Simulation summary

| compound | case | method | IP [eV] |
|---|---|---|---|
| tetragonal scheelite bismuth vanadate | (001) slab, 11.6-Å-thick slab | optB86b-vdW | 7.37 |
| tetragonal γ-lithium aluminate | (001) slab, 6.3-Å-thick slab | PBEsol | 6.37 |